hexagonal Si3N4 (0001) on top of cubic HgF2 (111) by r2SCAN+rVV10 with HSE06 band edges -> valence offset (film less substrate) 1.54 eV, conduction offset (film less substrate) 4.85 eV
cubic CeO2 (111) on top of hexagonal InGaO3 (0001) by r2SCAN+rVV10 with HSE06 band edges -> valence offset (film less substrate) 0.33 eV, conduction offset (film less substrate) 0.51 eV
R-3c LaAlO3(11-20) on R3m GeTe(11-20) by r2SCAN+rVV10 with HSE06 band edges -> valence offset (film less substrate) -3.49 eV, conduction offset (film less substrate) 1.05 eV
cubic TlCl (110) on top of orthorhombic YF3 (010) by r2SCAN+rVV10 with HSE06 band edges -> valence offset (film less substrate) 4.32 eV, conduction offset (film less substrate) -3.73 eV